Relaxed structures from a DFT study of Cu on Ga's site at the As core of the perfect 60° dislocation in GaAs (F-43m)

They can include metastable forms and reference structures, such as a clean host or a free molecule. Learned potentials proposed many of the starting structures, and made any amorphous part.

The defect in the dipole's cell (As288CuGa287), relaxed in r2SCAN:
576
Lattice="18.9511 -19.7375 -0.8986 22.6495 19.7375 0.508 0 0 16.0337" pbc="T T T"
As 24.821 -0.426 -0.222
As 23.018 -3.701 0.013
Ga 18.319 -2.881 -0.011
Ga 25.322 -2.862 0.016
Ga 23.182 -6.164 0.14
As 16.086 -3.754 0.061
As 20.654 -16.859 0.2
Ga 23.032 -16.023 0.2
As 23.194 -13.555 0.232
As 25.61 -10.266 0.233
Ga 20.93 -9.447 0.216
As 20.878 -6.987 0.157
As 27.96 -6.91 0.21
Ga 16.263 -6.191 0.213
As 30.339 -3.426 0.189
Ga 16.129 -16.041 0.257
As 16.284 -13.591 0.313
Ga 25.554 -12.757 0.259
Ga 18.583 -12.737 0.256
As 18.629 -10.283 0.255
Ga 27.954 -9.428 0.28
As 14.007 -7.052 0.343
Ga 30.301 -5.982 0.274
Ga 11.69 -3.063 0.31
Ga 14.07 -9.472 0.359
As 11.166 -0.679 0.403
As 11.784 -10.274 0.493
Ga 32.878 -2.731 0.491
Ga 9.482 -6.351 0.601
As 7.168 -7.04 0.713
As 9.487 -3.967 0.728
As 40.443 -0.439 0.652
As 33.504 -0.312 0.731
Ga 35.915 0.45 0.685
As 36.464 2.871 0.829
Ga 5.174 -2.856 0.869
Ga 34.446 7.057 0.949
Ga 1.22 0.441 1.033
Ga 32.141 3.978 1.002
As 5.742 -0.442 1.062
Ga 8.177 0.343 1.064
As 8.835 2.759 1.147
As 29.905 3.116 1.139
As 32.134 6.366 1.052
Ga 27.565 7.081 1.236
Ga 29.82 10.29 1.154
Ga 11.36 3.47 1.295
As 11.318 6.018 1.267
Ga 13.654 6.936 1.337
As 13.66 9.456 1.281
As 27.527 9.501 1.251
Ga 22.978 10.284 1.347
Ga 25.337 13.59 1.332
Ga 25.443 3.748 1.412
As 18.406 6.159 1.413
As 25.315 6.193 1.351
Ga 20.713 6.987 1.405
As 20.672 9.448 1.375
Ga 16.005 10.28 1.351
As 23.032 12.74 1.375
As 16.066 12.767 1.354
Ga 18.428 13.562 1.394
As 25.506 16.043 1.414
As 16.251 2.84 1.478
As 23.208 2.866 1.507
Ga 18.553 3.693 1.5
As 18.626 16.025 1.453
Ga 21.003 16.864 1.458
As 14.444 -0.538 1.598
Ga 16.674 0.389 1.68
Ga 23.605 0.426 1.734
As 21.345 -0.436 1.751
As 28.274 -0.35 1.776
As 19.518 -3.713 2.013
Ga 21.791 -2.876 1.984
As 26.608 -3.647 2.064
Ga 14.934 -2.944 2.056
Ga 28.952 -2.762 2.122
Ga 30.271 0.911 2.066
As 17.208 -16.89 2.245
Ga 19.541 -16.02 2.209
Ga 22.041 -12.727 2.232
As 22.098 -10.263 2.221
Ga 24.424 -9.443 2.223
As 17.425 -7.013 2.213
As 24.393 -6.968 2.159
Ga 19.699 -6.168 2.151
Ga 26.718 -6.127 2.188
As 19.715 -13.563 2.251
Ga 15.188 -12.737 2.325
As 15.207 -10.306 2.34
As 29.12 -10.312 2.302
Ga 17.487 -9.459 2.263
As 31.477 -6.879 2.31
As 12.752 -3.873 2.332
Ga 12.881 -6.283 2.374
Ga 10.643 -9.513 2.526
Ga 33.855 -6.116 2.453
As 34.015 -3.631 2.501
As 10.614 -7.115 2.583
Ga 36.452 -2.859 2.561
Ga 6.081 -6.206 2.743
As 36.972 -0.429 2.676
Ga 39.356 0.418 2.66
As 6.167 -3.772 2.846
Ga 8.473 -3.094 2.778
Ga 32.575 0.737 2.779
Ga 35.466 3.796 2.852
As 35.542 6.217 2.93
As 2.285 -0.415 3.036
As 33.175 3.091 2.973
As 9.07 -0.725 3.123
Ga 4.669 0.436 3.058
As 5.209 2.867 3.103
Ga 7.654 3.622 3.144
Ga 31 7.121 3.08
As 30.968 9.521 3.136
Ga 28.762 3.909 3.161
As 7.762 6.116 3.169
As 28.721 6.316 3.222
As 12.667 2.709 3.34
Ga 10.139 6.896 3.25
As 24.116 9.459 3.344
Ga 12.488 10.328 3.264
Ga 26.398 10.309 3.272
As 26.43 12.744 3.32
As 26.597 2.92 3.421
Ga 14.989 3.641 3.441
As 14.879 6.128 3.364
As 21.883 6.164 3.414
Ga 17.207 6.972 3.403
Ga 24.163 7.011 3.359
As 17.181 9.449 3.364
Ga 19.511 10.267 3.379
As 19.574 12.733 3.395
Ga 21.904 13.565 3.389
Ga 24.436 16.89 3.432
Ga 13.152 0.243 3.495
As 19.762 2.862 3.529
Ga 22.037 3.708 3.497
As 22.1 16.023 3.454
As 17.889 -0.445 3.734
Ga 20.151 0.414 3.724
Ga 27.039 0.504 3.725
As 24.818 -0.427 3.78
As 23.022 -3.702 4.015
Ga 18.341 -2.882 3.997
Ga 25.324 -2.862 4.022
Ga 23.183 -6.165 4.146
As 16.105 -3.752 4.079
As 20.645 -16.856 4.206
Ga 23.021 -16.013 4.203
As 23.189 -13.548 4.237
As 25.608 -10.263 4.238
Ga 20.931 -9.45 4.222
As 20.88 -6.989 4.161
As 27.96 -6.911 4.217
Ga 16.274 -6.198 4.218
As 30.339 -3.426 4.198
Ga 16.131 -16.044 4.262
As 16.285 -13.594 4.313
Ga 25.55 -12.752 4.258
Ga 18.585 -12.743 4.262
As 18.631 -10.288 4.26
Ga 27.953 -9.429 4.283
As 14.032 -7.099 4.346
Ga 30.301 -5.982 4.282
Ga 14.084 -9.513 4.363
Ga 11.656 -3.065 4.353
As 11.159 -0.689 4.435
As 11.789 -10.289 4.506
Ga 32.88 -2.731 4.499
Ga 9.481 -6.373 4.623
As 7.166 -7.049 4.724
As 9.471 -3.987 4.748
As 40.421 -0.438 4.657
As 33.507 -0.311 4.739
Ga 35.92 0.45 4.694
As 36.464 2.872 4.837
Ga 5.175 -2.86 4.875
Ga 1.185 0.447 5.031
Ga 32.14 3.972 5.01
Ga 34.448 7.044 4.959
As 5.712 -0.441 5.079
Ga 8.145 0.329 5.109
As 29.904 3.111 5.146
As 32.134 6.36 5.06
As 8.822 2.745 5.163
Ga 27.565 7.078 5.244
Ga 29.819 10.281 5.164
Ga 11.35 3.444 5.299
As 11.317 6 5.278
Ga 13.652 6.928 5.344
As 13.657 9.45 5.289
As 27.526 9.497 5.26
Ga 25.335 13.587 5.341
Ga 25.445 3.748 5.42
As 18.404 6.154 5.421
As 25.316 6.192 5.359
Ga 20.711 6.985 5.413
As 20.67 9.446 5.383
Ga 16.003 10.276 5.359
Ga 22.976 10.282 5.356
As 23.029 12.738 5.383
As 16.063 12.764 5.361
Ga 18.424 13.56 5.401
As 25.506 16.04 5.42
As 16.247 2.832 5.488
As 23.21 2.866 5.515
Ga 18.552 3.688 5.509
As 18.617 16.023 5.46
Ga 20.991 16.863 5.463
As 14.418 -0.542 5.648
Ga 16.665 0.379 5.698
Ga 23.62 0.427 5.744
As 21.365 -0.436 5.764
As 28.27 -0.352 5.783
As 19.538 -3.716 6.018
Ga 21.807 -2.877 5.989
As 26.605 -3.649 6.073
Ga 14.953 -2.944 6.077
Ga 28.949 -2.763 6.13
Ga 30.269 0.906 6.07
Ga 19.54 -16.021 6.221
Ga 22.04 -12.728 6.244
As 22.095 -10.263 6.232
Ga 24.423 -9.444 6.232
As 17.434 -7.019 6.218
As 24.391 -6.969 6.168
Ga 19.707 -6.172 6.157
Ga 26.716 -6.128 6.196
As 17.205 -16.885 6.258
As 19.713 -13.563 6.262
Ga 15.194 -12.754 6.333
As 15.218 -10.329 6.349
As 29.119 -10.308 6.307
Ga 17.492 -9.466 6.269
As 31.477 -6.879 6.317
As 12.793 -3.944 6.283
Ga 12.896 -6.348 6.367
Ga 10.644 -9.527 6.539
Ga 33.855 -6.115 6.461
As 34.016 -3.631 6.511
As 10.615 -7.131 6.6
Ga 36.453 -2.858 6.572
As 36.975 -0.428 6.688
Ga 39.36 0.421 6.678
Ga 6.08 -6.214 6.756
Ga 8.472 -3.116 6.813
Ga 32.574 0.734 6.787
As 6.163 -3.779 6.855
Ga 35.466 3.792 6.863
As 35.543 6.213 6.943
As 2.239 -0.412 7.032
Ga 4.594 0.456 7.037
As 33.174 3.089 6.983
As 5.194 2.875 7.103
Ga 7.638 3.644 7.142
Ga 30.999 7.114 7.089
As 30.967 9.513 7.146
As 9.016 -0.735 7.197
Ga 28.762 3.905 7.169
As 7.754 6.13 7.17
As 28.72 6.311 7.23
Ga 10.134 6.901 7.25
Ga 12.488 10.328 7.27
Ga 26.397 10.306 7.281
As 26.428 12.742 7.329
As 12.66 2.713 7.376
As 26.597 2.917 7.43
As 14.877 6.128 7.373
As 21.884 6.165 7.422
Ga 17.208 6.971 7.412
Ga 24.163 7.01 7.368
As 17.179 9.448 7.372
As 24.115 9.458 7.352
Ga 19.509 10.266 7.387
As 19.57 12.731 7.402
Ga 21.899 13.563 7.396
Ga 24.418 16.887 7.43
As 19.766 2.863 7.537
Ga 14.997 3.643 7.456
Ga 22.04 3.709 7.504
As 22.087 16.021 7.457
Ga 13.295 0.307 7.636
As 17.907 -0.444 7.738
Ga 20.164 0.417 7.729
Ga 27.041 0.502 7.736
As 24.821 -0.428 7.793
As 23.018 -3.702 8.03
Ga 18.367 -2.88 8
Ga 25.322 -2.864 8.033
As 16.144 -3.762 8.071
As 20.648 -16.857 8.22
Ga 23.023 -16.018 8.217
As 23.19 -13.551 8.249
As 25.607 -10.263 8.248
Ga 20.929 -9.448 8.234
As 20.877 -6.988 8.175
As 27.959 -6.91 8.225
Ga 16.281 -6.209 8.22
Ga 23.182 -6.166 8.157
As 30.338 -3.427 8.206
Ga 16.13 -16.039 8.277
As 16.282 -13.588 8.333
Ga 25.549 -12.751 8.27
Ga 18.583 -12.74 8.274
As 18.627 -10.284 8.274
Ga 27.952 -9.428 8.291
As 14.049 -7.126 8.347
Ga 30.301 -5.982 8.29
As 11.275 -0.914 8.326
Ga 14.093 -9.531 8.367
Ga 11.733 -3.32 8.356
As 11.791 -10.286 8.524
Ga 32.879 -2.731 8.509
As 7.161 -7.062 8.736
Ga 9.479 -6.396 8.65
As 40.432 -0.437 8.675
As 33.506 -0.311 8.749
Ga 35.918 0.45 8.704
As 9.466 -4.012 8.777
As 36.465 2.871 8.848
Ga 5.146 -2.86 8.868
As 5.621 -0.422 9.04
Ga 32.141 3.973 9.02
Ga 34.447 7.048 8.971
Ga 1.203 0.445 9.061
Ga 7.981 0.387 9.078
As 32.134 6.36 9.071
As 8.792 2.764 9.154
As 29.904 3.113 9.157
Ga 29.816 10.271 9.174
Ga 11.332 3.479 9.319
As 11.309 6.02 9.283
Ga 27.563 7.074 9.253
As 13.657 9.454 9.296
As 27.522 9.492 9.269
Ga 25.329 13.587 9.347
Ga 25.445 3.745 9.429
As 18.408 6.161 9.43
As 25.314 6.189 9.368
Ga 13.653 6.934 9.352
Ga 20.715 6.988 9.421
As 20.67 9.448 9.392
Ga 16.004 10.278 9.367
Ga 22.975 10.282 9.364
As 23.025 12.738 9.39
As 16.064 12.766 9.37
Ga 18.426 13.561 9.411
As 25.484 16.041 9.418
As 16.258 2.842 9.501
As 23.209 2.864 9.524
Ga 18.56 3.696 9.518
As 18.622 16.025 9.47
Ga 20.998 16.865 9.477
As 14.492 -0.527 9.697
Ga 16.721 0.397 9.71
As 21.361 -0.436 9.778
As 28.273 -0.351 9.794
Ga 23.617 0.425 9.755
As 19.523 -3.713 10.042
Ga 14.962 -2.981 10.045
Ga 21.796 -2.878 10.006
As 26.606 -3.649 10.082
Ga 28.95 -2.763 10.139
Ga 30.27 0.908 10.083
Ga 19.541 -16.02 10.233
As 22.095 -10.263 10.241
Ga 24.423 -9.444 10.242
As 17.423 -7.012 10.237
As 24.39 -6.969 10.178
Ga 19.699 -6.169 10.17
Ga 26.716 -6.128 10.205
As 17.207 -16.886 10.269
As 19.713 -13.562 10.272
Ga 22.04 -12.727 10.254
As 29.119 -10.302 10.317
Ga 17.486 -9.458 10.283
As 31.478 -6.877 10.326
Ga 15.189 -12.735 10.354
As 15.207 -10.306 10.38
Ga 12.936 -6.346 10.373
As 12.846 -3.972 10.357
Ga 33.857 -6.114 10.47
As 34.017 -3.63 10.519
Ga 10.644 -9.501 10.555
As 10.638 -7.106 10.625
Ga 36.455 -2.858 10.582
As 36.974 -0.428 10.698
Ga 39.359 0.42 10.689
Ga 6.063 -6.225 10.762
As 6.109 -3.795 10.846
Ga 8.4 -3.124 10.823
Ga 32.575 0.736 10.797
As 11.185 -1.092 10.867
Ga 35.467 3.794 10.872
As 33.175 3.09 10.993
As 35.544 6.214 10.953
As 8.821 -0.689 11.056
As 2.28 -0.414 11.061
Ga 4.658 0.446 11.097
As 5.205 2.875 11.121
Ga 31.001 7.122 11.1
Ga 7.642 3.645 11.156
Ga 28.762 3.909 11.179
As 7.756 6.132 11.184
As 28.721 6.316 11.24
As 30.972 9.522 11.157
Ga 10.133 6.911 11.263
Ga 12.489 10.331 11.279
Ga 26.393 10.301 11.29
As 26.416 12.734 11.336
As 12.651 2.776 11.382
As 26.598 2.919 11.439
As 14.883 6.141 11.379
As 21.883 6.163 11.431
Ga 17.213 6.98 11.42
Ga 24.162 7.008 11.377
As 17.183 9.455 11.381
As 24.111 9.455 11.361
Ga 19.513 10.271 11.397
As 19.574 12.735 11.412
Ga 21.904 13.566 11.406
Ga 24.435 16.89 11.45
Ga 13.103 0.338 11.54
As 19.766 2.863 11.547
Ga 15.003 3.66 11.467
Ga 22.04 3.708 11.514
As 22.099 16.024 11.47
Ga 20.161 0.416 11.747
Ga 27.041 0.504 11.745
As 17.904 -0.444 11.76
As 24.821 -0.427 11.803
As 23.017 -3.703 12.04
Ga 18.332 -2.885 12.027
Ga 25.322 -2.864 12.042
As 16.097 -3.748 12.107
As 20.651 -16.858 12.229
Ga 23.027 -16.017 12.231
Ga 20.929 -9.447 12.243
As 20.876 -6.987 12.184
As 27.96 -6.909 12.234
Ga 16.261 -6.191 12.24
Ga 23.18 -6.166 12.166
As 30.339 -3.426 12.215
Cu 11.679 -3.142 12.17
Ga 16.129 -16.038 12.286
As 16.283 -13.587 12.343
As 23.191 -13.551 12.259
Ga 25.551 -12.751 12.283
Ga 18.583 -12.738 12.284
As 18.627 -10.283 12.283
As 25.608 -10.262 12.258
Ga 27.953 -9.426 12.302
Ga 30.302 -5.982 12.299
Ga 14.08 -9.485 12.405
As 14.019 -7.074 12.411
As 11.791 -10.283 12.529
Ga 32.88 -2.731 12.517
Ga 9.493 -6.246 12.638
As 7.191 -7.019 12.737
As 40.435 -0.437 12.683
Ga 35.919 0.45 12.713
As 9.553 -3.856 12.75
As 33.507 -0.312 12.758
Ga 5.181 -2.858 12.894
As 36.465 2.872 12.857
Ga 32.14 3.975 13.028
Ga 34.448 7.051 12.979
As 5.776 -0.436 13.078
Ga 1.207 0.443 13.069
Ga 8.218 0.393 13.145
As 32.135 6.363 13.08
As 8.84 2.798 13.171
As 29.904 3.115 13.165
Ga 29.828 10.308 13.18
Ga 11.363 3.52 13.349
As 11.316 6.046 13.297
Ga 27.569 7.087 13.261
As 13.661 9.461 13.306
As 27.535 9.508 13.276
Ga 25.447 3.751 13.438
As 18.405 6.158 13.438
As 25.319 6.196 13.377
Ga 13.662 6.944 13.363
Ga 20.713 6.987 13.43
As 20.671 9.448 13.401
Ga 16.007 10.283 13.377
Ga 22.977 10.284 13.373
As 23.031 12.74 13.4
As 16.067 12.769 13.379
Ga 18.428 13.563 13.42
Ga 25.336 13.591 13.359
As 25.508 16.045 13.438
As 16.248 2.846 13.505
As 23.212 2.867 13.533
Ga 18.555 3.691 13.525
As 18.625 16.026 13.479
Ga 21.001 16.865 13.486
As 14.361 -0.547 13.585
Ga 16.61 0.388 13.676
As 21.363 -0.435 13.788
As 28.271 -0.35 13.803
Ga 23.619 0.428 13.765
As 19.522 -3.713 14.05
Ga 21.794 -2.877 14.013
As 26.606 -3.649 14.091
Ga 14.853 -2.975 14.075
Ga 28.95 -2.762 14.147
Ga 30.269 0.91 14.09
Ga 19.542 -16.02 14.24
As 22.096 -10.263 14.249
As 17.423 -7.009 14.243
As 24.391 -6.969 14.187
Ga 19.698 -6.169 14.18
Ga 26.716 -6.128 14.214
As 12.637 -3.791 14.231
As 17.208 -16.887 14.275
As 19.715 -13.562 14.28
Ga 22.042 -12.728 14.263
As 29.119 -10.3 14.328
Ga 17.486 -9.454 14.292
Ga 24.424 -9.445 14.252
As 31.479 -6.876 14.335
Ga 15.188 -12.735 14.361
As 15.209 -10.306 14.388
Ga 12.866 -6.182 14.407
Ga 10.641 -9.488 14.545
Ga 33.857 -6.113 14.479
As 34.018 -3.63 14.528
As 10.617 -7.089 14.598
Ga 36.456 -2.857 14.59
As 36.976 -0.428 14.706
Ga 39.362 0.419 14.695
Ga 6.082 -6.202 14.763
Ga 8.469 -3.112 14.78
Ga 32.573 0.736 14.804
As 6.161 -3.771 14.877
Ga 35.466 3.795 14.88
As 33.175 3.09 15
As 35.543 6.215 14.96
As 9.092 -0.743 15.118
As 2.3 -0.415 15.056
Ga 4.69 0.433 15.083
As 5.216 2.869 15.127
Ga 31 7.128 15.105
Ga 7.655 3.641 15.177
Ga 28.762 3.912 15.187
As 7.762 6.13 15.194
As 28.722 6.319 15.247
As 30.97 9.529 15.16
Ga 10.137 6.915 15.281
Ga 12.49 10.332 15.29
Ga 26.399 10.31 15.296
As 26.432 12.745 15.345
As 12.671 2.725 15.371
As 26.599 2.921 15.448
As 14.882 6.137 15.391
As 21.883 6.164 15.438
Ga 17.211 6.976 15.429
Ga 24.163 7.011 15.384
As 17.183 9.453 15.389
As 24.117 9.46 15.369
Ga 19.513 10.27 15.405
As 19.575 12.734 15.421
Ga 21.906 13.566 15.415
Ga 13.157 0.252 15.518
Ga 14.991 3.653 15.469
Ga 22.036 3.707 15.521
As 22.103 16.024 15.478
Ga 24.44 16.891 15.457
As 19.761 2.862 15.554
As 17.861 -0.445 15.733
Ga 20.129 0.412 15.737
Ga 27.041 0.506 15.755
